{"compound": "SiO2 (amorphous, surface OH: 4.1 nm⁻²)", "system": "band of the antisymmetric Si-C stretch of CH3 bonded to Si (mixed with the skeletal bend at Si bonded to two C, Cl and O; rock of CH3 bonded to Si; one mode per cell) at the reacting site after the step O-H* + SiMe3Cl → O-SiMe2Cl* + CH4, 1.5 nm² cell", "method": "r2SCAN+rVV10", "remark": "one small patch, and a learned potential made the glass; the product may have lower forms", "mean internuclear distance r of the bonds taking part in the stretch [Å]": 1.841, "bond-parallel Cartesian force constant k∥ between the two bonded atoms [eV/Å²]": 16.5, "band composition (share of the assigned motion) [%]": 55}
{"compound": "clean Si(111)-2×2 with adatoms", "system": "band of the Si-B stretch of BH3 bonded to Si (mixed with the motion of the slab's own bonds; one mode per cell) at the reacting site after the step B2H6(g) → BH3* + BH3(g) (at an adatom and the nearest rest atom (bare Si and bare Si)), 1.5 nm² cell", "method": "r2SCAN+rVV10", "remark": "the product may have lower forms", "mean internuclear distance r of the bonds taking part in the stretch [Å]": 2.016, "bond-parallel Cartesian force constant k∥ between the two bonded atoms [eV/Å²]": 7.0, "band composition (share of the assigned motion) [%]": 71}